First-principles data

* gaseous ReF4⁻, triplet, anion of: rhenium tetrafluoride: ωB97X-D3(BJ) (remark: a ground state's spin is unsure) centre-to-ligand Re–F distance 1.897 angstrom, minimum bond angle θ(F–Re–F) 90 °, largest fluorine–rhenium–fluorine bond angle 180 °
* gas-phase ligand-exchange reaction ReF6 + Si2H6 → ReHF5 + SiH3SiH2F: ωB97X-D3(BJ) Re–F bond distance (reacting bond, first reactant) 1.82 angstrom, Mayer bond order of the reacting Re-F bond in the first reactant 1.07, Hirshfeld atomic charge on rhenium in reactant 1 0.92 e, Si–H bond length (reacting bond, second reactant) 1.49 angstrom, Mayer bond index for the Si-H bond that reacts in the second reactant 0.95, net atomic charge of the reacting Si in reactant 2 by Hirshfeld partitioning 0.2 e